Calculated properties

We ran r²SCAN+rVV10 shifted to the HSE06 gap on the calcium manganese telluride Ca2MnTe3 in Cmcm and found that its refractive index at 589 nm (along a) is 2.86, its refractive index at 589 nm (along b) is 2.84 and its refractive index at 589 nm (along c) is 2.85.